Computed values

Q³ α-cristobalite SiO₂(101) surface (4.9 SiOH nm⁻²), gain peak (mostly the C-O stretch of CO bonded to Ru) in the infrared difference spectrum (after less before, reacting groups only, field normal to the surface, 20 cm-1 line width) of the step O-H* + RuCpEt(CO)2 → O-Ru(C5H5)(CO)2* + C2H6, slab model with a cell area of 1.6 nm²
functional: r2SCAN+rVV10
remark: not checked against measurements; the product may have lower forms
per-cell gain in infrared absorption intensity, given as that of one equally tall line: 64 km/mol